{"compound": "Si", "system": "O interstitial defect adjacent to a Si vacancy, charge +1, spin 1/2, about C2v symmetry, nucleus: Si with 4 Si at 2.35 Å, 3.86 Å from the atom with the most spin, mean of 2 alike", "method": "r2SCAN on HSE06 geometries", "remark": "the isotropic part lacks core polarization", "²⁹Si isotropic hyperfine coupling constant [MHz]": -7.92, "A_dip(²⁹Si) (A∥ = A_iso + 2A_dip) [MHz]": 0.86}
{"compound": "C", "space_group": "Fd-3m, cubic", "system": "substitutional Nb impurity, in its lowest form at each charge", "method": "r2SCAN meta-GGA", "E(+/0) - E_VBM [eV]": 1.93, "pressure coefficient of the (+1/0) charge transition level with respect to the valence band edge [meV/GPa]": 4, "pressure coefficient of EC − ε(+1/0) [meV/GPa]": 1}
{"compound": "gas-phase dissociative ionization e⁻ + Zn(NHtBu) → Zn⁺ + NHtBu + 2 e⁻", "method": "CCSD(T)//ωB97X-D3(BJ)", "remark": "not checked against measurements", "Eth (thermochemical, 0 K) [eV]": 10.32}
{"compound": "O-site N in amorphous In-Ga mixed oxide ([In]:[Ga] = 1:2)", "system": "at an O site originally bonded to Ga at 1.78 Å, In at 2.05 Å, In at 2.12 Å, Fermi level at the conduction band minimum, against ½N2 and ½O2", "method": "HSE06 (relaxed in HSE06)", "remark": "a learned potential made the glass; not checked against measurements, and a related check on crystals missed; one site in one model; includes a lasting rearrangement of the glass", "energy of formation for charge state +1 [eV]": 6.72}
{"compound": "reaction Al(CH3CH(CH2)CH3)2(EtCp)* → Al(CH3CH(CH2)CH3)(EtCp)* + CH3CH(CH2)CH3* on Al-terminated RuAl(100)", "method": "harmonic transition-state theory on rev-vdW-DF2", "remark": "this method missed its lab check on barriers", "log10 k_fwd (s⁻¹) at 200 °C": 6.7, "log10 k_fwd (s⁻¹) at 300 °C": 7.5, "log10 k_fwd (s⁻¹) at 400 °C": 8.1, "lg(k_rev/s⁻¹) at 300 °C, site-normalised, unit coverages": 7.4, "log10 of the reaction probability per incident gas molecule at 300 °C": 0.0}
{"compound": "the aqueous cleavage of the Hf-O bond of HfF3-OSi(OH)3 (a cluster model of a silicate of Hf) by water", "system": "3 further explicit waters, in pure water, hydrolysis", "method": "ωB97M-V/SMD//B3LYP-D4", "remark": "this method missed its lab check; rough, as its top isn't a saddle; the metal has fewer neighbors than in many solids, so may react far more easily than its film; the metal may hold too few waters; ωB97M-V's barriers on metals are below measured ones; forms with a further bridge, which can be much lower, were left out", "activation free energy at 25 °C (largest rise from the reactants or any earlier minimum) [kJ/mol]": 69.2, "common logarithm of the transition-state theory (TST) rate per bond per second in pure water at 25 °C": 0.7}
{"compound": "MoO2I2 + HCOOH → MoO2(HCOO)I + HI (gas-phase protonolysis)", "method": "ωB97X-D3(BJ)", "Mo–I interatomic distance for the bond that reacts in the first reactant [Å]": 2.57, "Mo-I Mayer BO (reacting bond, reactant 1)": 1.12, "atomic charge of Mo in the first reactant from Hirshfeld population analysis [e]": 0.75, "length of the reacting H–O bond in the second reactant [Å]": 0.97, "H-O Mayer BO (reacting bond, reactant 2)": 0.95}
{"compound": "an adlayer of NH2 on Si-terminated HfSi(210) (axes b < c < a)", "system": "1.07 nm² cell", "method": "rev-vdW-DF2", "remark": "not checked against measurements; lies above a mixture of thinner and denser layers in rev-vdW-DF2", "ΔEf per adsorbate at 14.0 nm^-2 vs. NH3(g) and H2(g), mean [eV]": -0.17}
{"compound": "Ce-substituted ZrO2 (monoclinic, P21/c) with a Ce cation fraction of 6.25%", "system": "clamped to the polar phase's (111) plane at +3% biaxial strain, in its own lowest orientation, one quasi-random Zr30Ce2O64 cell", "method": "r2SCAN+rVV10", "ECN of Ce": 6.6, "average bond length of Ce [Å]": 2.258, "ECN of Zr": 6.7, "average bond length of Zr [Å]": 2.148, "ECN of O": 3.4, "average bond length of O [Å]": 2.151}
{"compound": "the reactant complex of the gas-phase oxidative addition RhCp + CH3OH → RhH(CH3O)Cp", "system": "triplet", "method": "ωB97X-D3(BJ)", "entropy difference ΔS vs. free reactants (298 K, 1 bar) [J/(mol K)]": -123.8, "sum of Hirshfeld charges on the atoms of the first reactant [e]": -0.17, "fragment spin population of reactant 1": 1.96}
{"compound": "gaseous Fe(CO)3", "system": "name: tricarbonyliron", "method": "CCSD(T)//ωB97X-D3(BJ)", "remark": "not checked against measurements; spin-contaminated", "vertical first electron affinity [eV]": 0.94}
{"compound": "N2H4 on a hydroxylated hexagonal La2O3(0001) slab with 10.0 surface OH per nm²", "system": "coverage 0.83 per nm², intact", "method": "r2SCAN+rVV10", "remark": "distant slab atoms move, so it may depend on the cell's size; one of several forms of this termination; the surface is metastable, as it has a lower form; a bond of the surface opens", "shortest adsorbate–surface N–La distance [Å]": 2.74, "shortest donor-H-to-acceptor distance in N-H···O hydrogen bonds from the adsorbate [Å]": 1.91, "maximum change in N–H bond length upon adsorption [Å]": 0.016, "largest change in d(N–N) from the free to the adsorbed molecule [Å]": 0.006}